DFT results

CuGeLu3Se7 in P63; r2SCAN's bands fitted to HSE06's (with spin-orbit coupling); band gap used in the calculation (HSE06 with spin-orbit coupling): 1.79 eV
sodium antimonide (NaSb) in P21/c; r2SCAN's bands fitted to HSE06's (with spin-orbit coupling); band gap used in the calculation (HSE06 with spin-orbit coupling): 0.89 eV
cadmium zinc telluride (CdZnTe2) in I-42d; r2SCAN's bands fitted to HSE06's (with spin-orbit coupling); band gap used in the calculation (HSE06 with spin-orbit coupling): 1.50 eV
lanthanum indium sulfide (LaIn3S6) in P21/m; r2SCAN's bands fitted to HSE06's (with spin-orbit coupling); band gap used in the calculation (HSE06 with spin-orbit coupling): 2.00 eV